Calculated properties

HSE06 on r2SCAN geometries predicts that cubic BN (F-43m) with Cd on 6.25% of the B sites (5.3×10²¹ cm⁻³) (periodic array of neutral dopants, at the undoped r2SCAN lattice, no spin-orbit coupling) (remark: not checked against measurements; its carriers are neither clearly free nor bound; the valence band edge is ill-defined) has a computed mean energy of the majority-spin in-gap impurity band above the valence band maximum of 0.18 eV, a computed bottom of the majority-spin impurity band in the band gap, measured from the valence band maximum of -0.01 eV, a computed top of the majority-spin in-gap impurity band relative to the VBM of 0.55 eV, an occupied fraction of the impurity-derived majority-spin gap states of 100 %, a Cd character of the majority-spin in-gap impurity band of 19 % and a total projected weight on Cd's neighbors of the in-gap impurity states in the majority spin channel of 42 %.

LAK on r2SCAN geometries predicts that GaAlAs2 (P-4m2) with C on 6.25% of the Al sites (6.8×10²⁰ cm⁻³) (ordered alloy, periodic array of neutral dopants, at the undoped r2SCAN lattice, no spin-orbit coupling) (remark: not checked against measurements) has a computed mean energy of the majority-spin in-gap impurity band above the valence band maximum of 1.21 eV, a computed bottom of the majority-spin impurity band in the band gap, measured from the valence band maximum of 0.91 eV, a computed top of the majority-spin in-gap impurity band relative to the VBM of 1.31 eV, an occupied fraction of the impurity-derived majority-spin gap states of 98 %, a C character of the majority-spin in-gap impurity band of 21 % and a total projected weight on C's neighbors of the in-gap impurity states in the majority spin channel of 39 %.